DFT results

Within r²SCAN, the (100) surface of Hf5BN4 in I4/m is found to have a surface energy σ of 2.18 J m-2.
Ba16Zr3Ti12MoO48 in No. 8 was studied in r²SCAN, where its bulk modulus equals 134 GPa.
Mn6AlGe in No. 65 was studied in r²SCAN, where its modulus of rigidity (G) equals 85 GPa and its modulus of elasticity equals 205 GPa.
Within r²SCAN, a neutral O vacancy (VO) in EuMn7O12 in No. 204 (oxygen-rich environment) is found to have a defect formation enthalpy ΔHf of 3.78 eV.
Within r2SCANh, Bi24ScGa7O48 in Cm is found to have a formation enthalpy of -1.45 eV per atom.
The (011) surface of RbCu2I3 in No. 62 was studied in r²SCAN, where its surface energy σ equals 0.14 J m-2.
SrCaMgSi2O7 in No. 4 was studied in G0W0@r2SCAN, where its calculated direct–fundamental quasiparticle gap difference (G₀W₀, electron–hole interaction neglected) equals 0.40 eV.
Within r2SCAN+rVV10, the (10-12) surface of C14 Laves phase YRe2 is found to have a work function φ of 3.46 eV.